{"compound": "half-Heusler ZrCoBi", "system": "Sn(Bi) defect, in the growth regime where the defect forms most readily", "method": "r²SCAN with HSE06 band edges", "E_f(q = 0, EF = E_VBM) [eV]": 0.45, "E_f(q = -1, EF = E_VBM) [eV]": 0.46}
{"compound": "MnGaSe3 (001)", "space_group": "No. 62", "system": "top layer Se, then Se and Mn", "method": "r²SCAN", "outward relaxation of surface Se atoms relative to the slab center [Å]": 0.14}
{"compound": "Cs2Mo3As3 (21-30)", "space_group": "No. 187", "system": "top layer As (out of CsAs2), then As (out of CsMoAs), Mo (out of CsMo), Mo (out of MoAs) and As", "method": "r²SCAN+rVV10", "work function Φ [eV]": 3.89}
{"compound": "In3BiTe", "space_group": "No. 11", "method": "r²SCAN+rVV10", "formation enthalpy [eV/atom]": -0.11}
{"compound": "c-Zr3N4", "system": "Sm(Zr) defect, assuming phase equilibrium with the bulk decomposition products", "method": "r²SCAN with HSE06 band edges", "defect formation enthalpy with the Fermi energy at midgap [eV]": 1.94}
{"compound": "PtSe2Cl2", "space_group": "C2/m", "method": "r²SCAN+rVV10", "exfoliation energy (E_exf) [meV Å⁻²]": 18.1, "exfoliation energy [meV atom⁻¹]": 63, "ionisation energy I of the free-standing layer [eV]": 6.73}
{"compound": "C6H12N2O6P2Zn2 (011)", "space_group": "No. 14", "system": "top layer half a plane of C, then ONH3", "method": "r²SCAN+rVV10", "surface energy γ [J/m2]": 0.66}
{"compound": "2H-AlN", "system": "nearest-neighbor O(N)–N(i) pair", "method": "HSE", "metastable (0/-1) defect level above the top of the valence band [eV]": 3.96, "metastable (0/-1) defect level below the bottom of the conduction band [eV]": 1.64}